Formula & Space group & Case & Theory & Remark & Result & experimental value \\
\hline
Ta$_4$Cr$_2$C$_3$ & #156 & neutral Cr self-interstitial, 36 atoms per supercell & HSE06 & - & density of electronic states g(E) within roughly 0.4 eV on either side of the Fermi level 0.341 states/eV per atom & - \\
LaZrTaN$_3$ & #11 & - & r²SCAN+SOC & - & density of electronic states g(E) within roughly 0.4 eV on either side of the Fermi level 0.303 states/eV per atom & - \\
InGa$_4$Bi & #216 & Tl replacing Ga, 25% Tl substitution & N12 & - & density of electronic states g(E) within roughly 0.4 eV on either side of the Fermi level 0.459 states/eV per atom & - \\
ordered Mn$_5$Ge$_{1.5}$Si$_{1.5}$ & #189 & neutral Mn monovacancy (next to 3 Ge, 2 Mn and 3 Si), 32 atoms per supercell & PBEsol & - & density of electronic states g(E) within roughly 0.4 eV on either side of the Fermi level 0.929 states/eV per atom; degree of spin polarisation around E$_F$ -0.21 %; net magnetic moment of the simulation cell (spin only) 43.21 Bohr magnetons; largest local magnetic moment (spin contribution) 2.789 Bohr magnetons & - \\
Fe$_2$Co$_3$Ge & #164 & - & GAM & doubtful & density of electronic states g(E) within roughly 0.4 eV on either side of the Fermi level 0.579 states/eV per atom; degree of spin polarisation around E$_F$ -49.83 % & - \\
quadruple perovskite YFe$_4$Cu$_3$O$_{12}$ & #204 & - & LDA & - & density of electronic states g(E) within roughly 0.4 eV on either side of the Fermi level 0.591 states/eV per atom; degree of spin polarisation around E$_F$ -22.92 %; largest local magnetic moment (spin contribution) 2.418 Bohr magnetons & - \\
MnCo$_2$Ge & #123 & - & r2SCAN & - & density of electronic states g(E) within roughly 0.4 eV on either side of the Fermi level 0.446 states/eV per atom; degree of spin polarisation around E$_F$ 42.05 %; G$_H$ 104.8 GPa; modulus of elasticity (Hill average) 269.0 GPa; stiffness matrix element C11 360.9 GPa; stiffness matrix element C12 94.50 GPa & - \\
MgYCu$_2$ & #225 & La replacing Y, 1-in-8 replacement & HSE06 & - & density of electronic states g(E) within roughly 0.4 eV on either side of the Fermi level 0.592 states/eV per atom & - \\
TiNb$_3$C$_2$P$_2$ & #156 & - & PBEsol & - & density of electronic states g(E) within roughly 0.4 eV on either side of the Fermi level 0.279 states/eV per atom & - \\
SnSi15 & P3m1 & neutral Si vacancy (site 5 of 15), 64-atom cell & TM & - & density of electronic states g(E) within roughly 0.4 eV on either side of the Fermi level 0.101 states/eV per atom & - \\
Ti2Ni & I4/mcm & neutral Ni vacancy, 24-atom cell & HISS & - & density of electronic states g(E) within roughly 0.4 eV on either side of the Fermi level 0.848 states/eV per atom & - \\
Ti$_4$SiC$_2$As & #187 & neutral Si self-interstitial, 32 atoms per supercell & r2SCAN & - & density of electronic states g(E) within roughly 0.4 eV on either side of the Fermi level 0.435 states/eV per atom & - \\
Heusler Co$_2$MnGa & #225 & - & AM05 & - & density of electronic states g(E) within roughly 0.4 eV on either side of the Fermi level 0.752 states/eV per atom; degree of spin polarisation around E$_F$ 56.77 %; largest local magnetic moment (spin contribution) 2.678 Bohr magnetons & ordered moment = 3 μB (L21, for Mn) \\
NbRhCu$_4$ & #216 & - & vdW-DF-cx & - & density of electronic states g(E) within roughly 0.4 eV on either side of the Fermi level 0.417 states/eV per atom & - \\
LaRhP & #109 & - & HISS & - & density of electronic states g(E) within roughly 0.4 eV on either side of the Fermi level 0.375 states/eV per atom & - \\
cubic ReO3 & Pm-3m & Se substituting for O, 1 in 24 & HSE06 & - & density of electronic states g(E) within roughly 0.4 eV on either side of the Fermi level 0.229 states/eV per atom & - \\